Simulation summary

| crystal | case | functional | remark | result |
|---|---|---|---|---|
| α-cristobalite SiO2(101) with 4.9 single silanols per nm² | reaction O-H* + SiH2I2 → O-SiH2I* + HI (first ligand exchange), 1.63 nm² cell | transition-state theory on HSE06-D3(BJ)//r²SCAN+rVV10 | r2SCAN+rVV10 missed its lab check on barriers | log10 of the rate of crossing the barrier in s⁻¹ (from the gas at 1 Torr, per free site, 100 °C) -1.8; log10 of the rate of crossing the barrier in s⁻¹ (from the gas at 1 Torr, per free site, 200 °C) -1.5; log10 of the rate of crossing the barrier in s⁻¹ (from the gas at 1 Torr, per free site, 300 °C) -1.3; log10 of the rate of crossing the barrier in s⁻¹ (from the gas at 1 Torr, per free site, 400 °C) -1.1; log10 of the rate constant of crossing the barrier in s⁻¹ (from the adsorbed state, 100 °C) 2.2; log10 of the rate constant of crossing the barrier in s⁻¹ (from the adsorbed state, 200 °C) 4.2 |
| otherwise hydrogen-covered silicon (001)-(2×1) surface with SB steps in the rebonded configuration | reaction GeH3SiH3(g) → GeH2SiH3* + H* (dissociative adsorption) at two neighbouring rebonded atoms at a step's foot (bare Si and bare Si), surface supercell of 4.73 nm² | transition-state theory on RPBE//r²SCAN+rVV10 | r2SCAN+rVV10 missed its lab check on barriers | log10 of the rate of crossing the barrier in s⁻¹ (from the gas at 1 Torr, per free site, 400 °C) 0.0; log10 of the rate of crossing the barrier in s⁻¹ (from the gas at 1 Torr, per free site, 600 °C) 0.3; log10 of the rate of crossing the barrier in s⁻¹ (from the gas at 1 Torr, per free site, 800 °C) 0.5; log10 of the rate of crossing the barrier in s⁻¹ (from the gas at 1 Torr, per free site, 1000 °C) 0.7 |
| H-terminated Ge(001)-(2×1) except at the reaction site | reaction Ge2H6(g) → GeH3* + GeH3* (dissociative adsorption; GeH3 goes to the Ge atom and GeH3 to the Si atom) at the two atoms of one dimer (bare Ge and bare Si), surface supercell of 2.56 nm² | transition-state theory on RPBE//r²SCAN+rVV10 | r2SCAN+rVV10 missed its lab check on barriers | log10 of the rate of crossing the barrier in s⁻¹ (from the gas at 1 Torr, per free site, 300 °C) -6.3; log10 of the rate of crossing the barrier in s⁻¹ (from the gas at 1 Torr, per free site, 400 °C) -5.2; log10 of the rate of crossing the barrier in s⁻¹ (from the gas at 1 Torr, per free site, 500 °C) -4.3 |
| β-Si3N4(0001) surface with 6.0 NH2 groups and 6.0 NH groups per nm² | etch step (*N)2(*NH)SiF + H2O(g) → (*N)2SiF(OH)···*NH2 (H2O adding across the Si-N back bond (to *NH); biaxially strained by +2%), in-plane cell area of 1.56 nm² | transition-state theory on HSE06-D3(BJ)//r²SCAN+rVV10 | r2SCAN+rVV10 missed its lab check on barriers | log10 of the rate of crossing the barrier in s⁻¹ (from the gas at 1 Torr, per free site, 25 °C) -18.7; log10 of the rate of crossing the barrier in s⁻¹ (from the gas at 1 Torr, per free site, 250 °C) -10.1; log10 of the rate of crossing the barrier in s⁻¹ (from the gas at 1 Torr, per free site, 600 °C) -5.3; log10 of the rate constant of crossing the barrier in s⁻¹ (from the adsorbed state, 25 °C) -15.2; log10 of the rate constant of crossing the barrier in s⁻¹ (from the adsorbed state, 250 °C) -4.1; log10 of the rate constant of crossing the barrier in s⁻¹ (from the adsorbed state, 600 °C) 1.8 |